Simulation summary

Calculations on VRh3Zn2 (P4/mmm) with DFT (r2SCAN) yield a maximum spin moment within an atomic sphere of 0.65 Bohr magnetons.
With r2SCAN+U+rVV10, we obtain for CoO6TeW (P21212) a maximum spin moment within an atomic sphere of 2.62 Bohr magnetons, an average spin splitting within 1 eV below the valence band maximum of 0.026 eV, an average spin splitting within 1 eV above the conduction band minimum of 0.032 eV and an energy change from the most favourable altermagnetic order to the most favourable competing order of 0.0 meV per magnetic atom.